Simulation summary

compound, symmetry, method, energy of formation [eV per atom]
intermetallic Rb₂PdBi₂, "Cmcm, orthorhombic", r2SCAN+rVV10, -0.46
intermetallic Ti₁₀VBi₅, "I422, tetragonal", DFT (r2SCAN), -0.18
HgPoCl, "C2/m, monoclinic", r2SCAN+rVV10, -0.46
intermetallic RhPt₂Zn₃, "P4/mmm, tetragonal", DFT (r2SCAN), -0.58